[SevenNet-l3i5 (machine-learned potential)] MnFeSe2F2 (Pm) (remark: doubtful: it includes the strain energy of another functional's geometry): energy of mixing from MnSeF and FeSeF in the P3m1 structure = 0.685 meV/atom